Calculated properties

crystal	symmetry	system	method	remark	isotropic part of the ¹¹⁵In hyperfine interaction [MHz]	axial hyperfine parameter b for indium-115 (with A∥ = a + 2b) [MHz]
ZnGaInO4	P2/m, No. 10	Sn–N defect pair (Sn_Ga–N_O), Ga and Zn ordered in rows, charge +1, spin 1/2, on the O site with 2 Ga and 2 Zn at a mean 2.03 Å, about C1 symmetry, nucleus: In with 6 O at 2.13 to 2.25 Å, 3.31 Å from the atom with the most spin	r2SCAN on HSE06 geometries	the isotropic part lacks core polarization	-18.4	-0.33